Simulation summary

[MS0] CaHfSb2 [R3m]: calculated band gap Eg = 0.0 eV
[r2SCAN] Cu2 Na2 Te4 Ti1 [C2/m]: D(E) averaged from about 0.2 eV below to about 0.2 eV above EF = 0.206 states/eV per atom
[PBEsol] Ba1 Cu2 Ge2 Y1 [P-3m1]: formation energy per atom = -0.6 eV per atom
[rVV10] In2Ga2STe2Se [Pm]: shear modulus (VRH average) = 12.90 GPa, Hill-averaged Young's modulus = 33.17 GPa, highest Gamma-point phonon wavenumber of the calculated cell = 259.7 1/cm, mixing energy relative to In₂Ga₂SSe₃ and In₂Ga₂STe₃ in the Pm structure = -3.198 meV/atom, νH = 0.285
[PET-OMat-S (machine-learned potential)] Al1 Mg1 Si2 Y1 [P3m1]: shear modulus (VRH average) = 43.27 GPa, Hill-averaged Young's modulus = 105.8 GPa, C11 = 124.4 GPa, C12 = 39.93 GPa, C13 = 36.79 GPa, C33 = 100.0 GPa
[PBEsol] Ga1 In1 Y1 Zr1 [P4mm], on the lattice of ScZrInGa: intrinsic resistivity at 300 K = 30 μΩ cm
[LDA] CaCsSCl [R3m]: C33 = 74.00 GPa, C44 = 19.29 GPa, νH = 0.305, longitudinal sound speed in the polycrystalline material = 4.103 km s⁻¹, polycrystalline transverse sound velocity = 2.172 km s⁻¹, Debye temperature from elastic constants = 238.1 K
[HSE06] Pt2 S1 Se1 [P-4m2], -1% uniaxial strain along [110]: calculated direct band gap = 1.470 eV, strain-induced change in total energy = 0.257 meV/atom, applied uniaxial stress (σ > 0 for tension) = -0.400 GPa